With PBEsol, we obtain for cubic RhBiSe (P213) (P = 3 GPa) a calculated energy band gap of 0.31 eV.